Simulation summary

We ran r2SCAN meta-GGA on SnInAu2Ba (P4/nmm, tetragonal) and found that its heat of formation is -0.6 eV/atom.

We ran MS0 on AlGa2In2P4Sb (Pm, monoclinic) (remark: doubtful: it includes the strain energy of another functional's geometry) and found that its heat of formation is -0.3 eV/atom.

We ran HSE06 hybrid DFT on In2GaAs2Sb (I-4m2) (remark: doubtful: it includes the strain energy of another functional's geometry) and found that its heat of formation is -0.3 eV/atom.

When Ga2Pd3Mn (P4/mmm, tetragonal) is calculated with DFT (PBEsol), the heat of formation is -0.5 eV/atom.

When AlBa3N3 (P63/m, hexagonal) is calculated with r2SCAN meta-GGA, the heat of formation is -0.9 eV/atom.

We ran PET-OMat-S (machine-learned potential) on Mo6NiRh (Pm-3) and found that its heat of formation is 0.0 eV/atom.

When TaHfN2 (P-3m1, trigonal) is calculated with DFT-LDA (remark: doubtful: it includes the strain energy of another functional's geometry), the heat of formation is -1.5 eV/atom.

We ran optB88-vdW on GaScMg (P63/mmc, hexagonal) (remark: doubtful: it includes the strain energy of another functional's geometry) and found that its heat of formation is -0.4 eV/atom.

When Ga3Co2RhZr3 (P-62m, hexagonal) is calculated with HSE06 hybrid DFT (remark: doubtful: it includes the strain energy of another functional's geometry), the heat of formation is -0.6 eV/atom.

When Cu12Nb2Ti (I4/m, tetragonal) is calculated with PET-OMat-S (machine-learned potential), the heat of formation is 0.1 eV/atom.

When La2AsSe (I41/amd, tetragonal) is calculated with HSE06 hybrid DFT (remark: doubtful: it includes the strain energy of another functional's geometry), the heat of formation is -2.1 eV/atom.

We ran r2SCAN+D3(BJ) on YB2C (Pbam) and found that its heat of formation is -0.7 eV/atom.

When Fe3Ga2 (R-3m) is calculated with r2SCAN meta-GGA, the heat of formation is -0.1 eV/atom.

We ran DFT-LDA on CuNiMo (P-6m2, hexagonal) (remark: doubtful: it includes the strain energy of another functional's geometry) and found that its heat of formation is 0.0 eV/atom.

When AuCu3-type Sn3U is calculated with HSE06 hybrid DFT (remark: not the ground state; doubtful: it includes the strain energy of another functional's geometry), the heat of formation is -0.3 eV/atom. As measured, it has a formation enthalpy of -96.6 kJ/mol (298 K).

When CdPdCa (Pnma, orthorhombic) is calculated with DFT-LDA (remark: doubtful: it includes the strain energy of another functional's geometry), the heat of formation is -0.6 eV/atom.